First-principles data

- Nb-W compound Nb5W4 (I4/mmm, #139): GGA-PBEsol (remark: without LO-TO splitting) highest phonon wavenumber at q = 0 (without LO–TO splitting) 244 cm-1
- AgInSe2 (silver indium selenide) (R-3m, #166), calcium substituting for indium, 25% Ca-doped: GGA-PBEsol density of states within about 0.4 eV of the Fermi energy 0.425 states/eV per atom